With RPBE//rev-vdW-DF2, we obtain for the step in which adsorbed CH<sub>3</sub>NC(CH)O and adsorbed O react to give adsorbed CH<sub>3</sub>NC(C)O and adsorbed OH on Ru(10-11) (remark: not checked against measurements) a reaction energy relative to isolated adsorbed species, without coadsorbate interactions of 0.29 eV.
With r2SCAN+rVV10, we obtain for one triplet O2 molecule in glassy Al<sub>2</sub>SiO<sub>5</sub> (one simulation cell's bottleneck, Al3Si3O6 ring, centered 1.58 Å from the closest atom of the pristine glass, closest contact O···O = 2.38 Å) (remark: a learned potential made the glass; bonds of the glass change; the search can miss sites where the gas takes an electron or reacts) a length of the activated jump of 5.4 Å, a maximum host-atom displacement between the endpoints of the migration step of 0.2 Å, an energy barrier for that single jump from its higher-energy side at coarser settings of 0.93 eV and an activation energy for that single hop out of the deeper well (coarser computational settings) of 1.94 eV.